First-principles data

crystal & space group & case & functional & remark & result \\
\hline
an adlayer of atomic N on Mo/N-terminated β-Mo2N(001) & - & 1.08 nm² cell & r2SCAN+rVV10//rev-vdW-DF2 & not checked against measurements; lies above a mixture of thinner and denser layers in rev-vdW-DF2 & average formation energy per adsorbed species at 3.7 per square nanometre, relative to N$_{2}$ in the gas phase -1.24 eV \\
SiI$_{2}$CH$_{2}$CHCH$_{2}$_ads → SiICH$_{2}$CHCH$_{2}$_ads + I_ads on silicon-terminated NiSi$_{2}$(111) & - & - & harmonic transition-state theory on rev-vdW-DF2 & this method missed its lab check on barriers & log10 of the forward rate constant in s⁻¹ at 200 °C 8.1; log10 of the forward rate constant in s⁻¹ at 300 °C 8.9; log10 of the forward rate constant in s⁻¹ at 400 °C 9.5; log10 of the site-normalized backward rate constant in s⁻¹ at unit coverages, 300 °C 5.6 \\
(101) surface of α-cristobalite SiO$_{2}$ with a single-silanol density of 4.9 nm⁻² & - & O atom (bonded to C and Al) of intact adsorbed Al(OiPr)3, coverage 0.61 per nm² & HSE06 ΔSCF on r2SCAN+rVV10 geometries & not checked against measurements & core-level O 1s binding-energy shift (relative to O bonded to C and Al in gaseous Al(OiPr)3) -0.66 eV \\
amorphous InGaZnO4 (cooled at 3 K/ps) & - & O atom (bonded to 2 In and 2 Ga; 3.29 Å from the defect) at an O vacancy (charge 0; the missing O was bonded to 1 In, 1 Ga and 1 Zn; nearest metals Ga at 1.5 Å, Zn at 1.8 Å, In at 1.8 Å, In at 3.4 Å and Zn at 3.4 Å) & HSE06 on r2SCAN geometries & such values missed their lab check; a learned potential made the glass; the sign means little, as η is near 1 & ¹⁷O quadrupole coupling C_Q (eQV_zz/h) 2.83 MHz \\
OH on an initially clean (010) face of NiSi, orthorhombic Pnma cell, shortest axis b & - & coverage 0.89 per nm², intact & RPBE & not checked against measurements; the thin slab distorts; the surface is metastable, as it has a lower form & adsorption energy, defined as E(adsorbate/surface) − E(surface) − E(free adsorbate) -3.98 eV \\
am-Ga$_{2}$O$_{3}$ & - & Ga atom (neighbours O at 1.87, 1.87, 1.88 and 1.91 Å; nearest metal Ga at 2.91 Å; 5.19 Å from the defect) at interstitial H (charge 0; as a hydroxyl; nearest metals Ga at 2.2 Å, Ga at 2.6 Å, Ga at 2.7 Å, Ga at 2.7 Å and Ga at 2.7 Å) & LAK on r2SCAN geometries & not checked against measurements; a learned potential made the glass; the isotropic part lacks core polarization; this form is never the stable one in HSE06 & ⁶⁹Ga isotropic hyperfine coupling constant 43.5 MHz; principal ⁶⁹Ga hyperfine coupling constant of smallest magnitude 41.7 MHz; ⁶⁹Ga HFC tensor principal value of intermediate magnitude 42.2 MHz; ⁶⁹Ga hyperfine coupling A$_{zz}$ (largest-magnitude principal value) 46.6 MHz \\
bare Ru(0001) & - & ordered monolayer of the phosphonic acid C2H7O3P (R-PO(OH)2 → RPO3H* + ½ H2, R = ethyl), 3.97 molecules per nm², 1 per cell & rev-vdW-DF2 & not checked against measurements & reaction energy per molecule relative to the uncoated surface and gas-phase molecules (negative = favorable) -2.15 eV; area-normalised energy of reaction between the uncoated substrate and the vapour (negative when exothermic) -8.5 eV/nm²; work function Φ of the uncoated substrate 5.36 eV \\
gaseous TiCpF⁻ & - & quartet, anion of: (cyclopentadienyl)fluorotitanium & r2SCAN-D4//ωB97X-D3(BJ) & the doublet is spin-contaminated, so the true gap may differ much; a ground state's spin is unsure & electronic energy of the doublet relative to the quartet 0.31 eV \\
amorphous Al$_{2}$O$_{3}$ with 7.2 OH/nm² & - & inhibitor layer of benzotriazole (bound by benzotriazole + OH* → C6H4N3* + H2O), 1.11 nm² cell & r2SCAN+rVV10 & this method missed its lab check on layers' densities and losses; one patch of a glass that a learned potential made; the slab has a lower form & reaction energy per additional molecule on increasing the coverage from 0 to 0.9 nm⁻² -0.63 eV; reaction energy per additional molecule on increasing the coverage from 0.9 to 1.8 nm⁻² -0.51 eV; reaction energy per additional molecule on increasing the coverage from 1.8 to 2.7 nm⁻² -0.56 eV; reaction energy per additional molecule on increasing the coverage from 2.7 to 3.6 nm⁻² -0.17 eV; reaction energy per additional molecule on increasing the coverage from 3.6 to 4.5 nm⁻² 0.78 eV \\
bare wurtzite ZnO(10-10) & - & ordered monolayer of the thiol C4H10S (R-SH → RS* + H*, R = butyl, H* on a surface anion) & rev-vdW-DF2 & not checked against measurements; a small difference, which magnifies errors & reaction energy ΔE$_{r}$ per molecule inserted into the monolayer (from 2.98 to 3.98 molecules/nm², negative if downhill) -2.0 eV; reaction energy ΔE$_{r}$ per molecule inserted into the monolayer (from 3.98 to 4.47 molecules/nm², negative if downhill) -1.3 eV \\
bare Si(100) in the p(2×2) buckled-dimer reconstruction & - & surface Si atom (bonded to 3 Si, and to Cl of the adsorbate; 0.3 Å below the adsorbate-free surface's top heavy atom) beside reacted SiH2Cl2 (split into ClH2Si (on Si) and Cl (on Si)), coverage 0.85 per nm² & r2SCAN+rVV10 & other products may be lower & lower end of the Si–Si bond-length range 2.36 Å; longest Si–Si bond length 2.41 Å; Si–Cl(ads) bond length 2.08 Å \\
*CH$_{3}$CH$_{2}$CH$_{2}$CH$_{2}$ → *CH$_{3}$CH$_{2}$CH$_{2}$CH + *H on the Al/Ir-terminated IrAl(110) facet & - & - & harmonic transition-state theory on r2SCAN+rVV10//rev-vdW-DF2 & the same calculation in rev-vdW-DF2 missed its lab check on barriers & log10 of the forward rate constant in s⁻¹ at 200 °C 8.3; log10 of the forward rate constant in s⁻¹ at 300 °C 9.2; log10 of the forward rate constant in s⁻¹ at 400 °C 9.9; log10 of the site-normalized backward rate constant in s⁻¹ at unit coverages, 300 °C 7.2 \\
Mo (110), bare & - & iodoethane adsorbed, 1.12 nm² cell & r2SCAN+rVV10 & - & nearest-neighbour distance from the molecule's I to surface Mo 2.80 Å; Δd$_{max}$(C–I)/d$_{0}$ upon adsorption 5 %; Bader charge of the adsorbate -0.11 e \\
Ta & Im-3m & free-standing [100] nanowire (d = 1.06 nm), 16 atoms per repeat & RPBE on rescaled r2SCAN geometries & this method missed its lab check on elements' work functions; run without spin, though it may be magnetic & work function Φ 3.88 eV \\
5-atom rhodium cluster supported on monolayer PtSe$_{2}$ in the 1T phase & - & - & r2SCAN+rVV10 & this method missed its lab check; reactions weren't searched for, so a lower one may exist & energy of the configuration with broken surface bonds relative to the lowest-energy intact one -2.64 eV \\
electron-induced dipolar dissociation of gaseous TeOBr into O⁻ and TeBr⁺ & - & - & B2GP-PLYP-D3(BJ)//ωB97X-D3(BJ) & not checked against measurements & thermochemical threshold at 0 K 10.72 eV \\
gas-phase dissociative electron attachment e⁻ + SiMe(OMe)3 → SiMe(OMe)2⁻ + OCH3 & - & - & PBE0-D3(BJ)//ωB97X-D3(BJ) & not checked against measurements & thermochemical threshold at 0 K 3.93 eV \\
fourth intermediate in the aqueous cleavage of the Si-O bond of SiF3-OB(OH)2 (a cluster model of borosilicate glass) by H3PO4 & - & 3 further explicit waters, etchant at 1 mol/L, associative path; at this point: adduct & ωB97M-V/SMD//B3LYP-D4 & - & Wiberg bond index of the Si–O bond to the leaving group 0.27; IAO partial charge of the central Si 1.96 e; IAO-derived partial atomic charge on the O being displaced -0.67 e \\
clean (100)-oriented tungsten surface & - & one impact of a neutral 8 eV He atom, incident along the normal, on a line that passes 0.35 Å from W 1.5 Å below the top and 1.87 Å from W 3.1 Å below the top, slab at 0 K, depths below the host's highest atom, negative above it & r2SCAN molecular dynamics & one trajectory, not a mean & E$_{k}$(slab) after 88.5 fs 0.21 eV \\
amorphous In-Ga-Zn oxide (In:Ga:Zn = 10:1:1) & - & O atom (bonded to 4 In at 2.11 to 2.21 Å), defect-free, quenched sample 4 & LAK on r2SCAN geometries & such values missed their lab check; a learned potential made the glass & ¹⁷O quadrupole coupling C_Q (eQV_zz/h) 1.73 MHz \\
amorphous In-Ga mixed oxide with a molar In-to-Ga ratio of 3:1 & - & O atom (bonded to 3 In and 1 Ga; 3.08 Å from the defect) at an O vacancy (charge 0; the missing O was bonded to 1 In and 2 Ga; nearest metals Ga at 1.5 Å, In at 1.9 Å, Ga at 2.4 Å, Ga at 2.7 Å and Ga at 3.5 Å) & LAK on r2SCAN geometries & such values missed their lab check; a learned potential made the glass & ¹⁷O quadrupole coupling C_Q (eQV_zz/h) 2.44 MHz \\
a free-standing (101) film of 8 cation layers cut from polar orthorhombic (Pca21) Hf0.5Zr0.5O2 & - & polar axis c, Hf and Zr in alternate planes, with 5 H2O taken up on each face per 37 Å² cell & r2SCAN+rVV10 & not checked against measurements & cation layer 7 effective coordination number (layers numbered from the +P face) 6.7; cation layer 8 effective coordination number (layers numbered from the +P face) 6.6 \\
the gas-phase reaction TiCl3(dmp) → TiCl3 + dmp & - & dmp: 3-dimethylaminopropyl & PBE0-D3(BJ) & not checked against measurements & bond dissociation enthalpy, ΔH_298 259.7 kJ/mol; entropy of reaction at 298 K and 1 bar 222 J/(mol K) \\
V_O-2H complex in a-InGaZnO with In:Ga:Zn = 3:1:1 & - & mean over sites & HISS & a learned potential made the glass; not checked against measurements; a larger cell would probably lower r2SCAN's barrier at most sites & lowest activation energy E$_{a}$ for forming H$_{2}$ from two metal–hydrogen bonds in one step (charge 0) 1.37 eV \\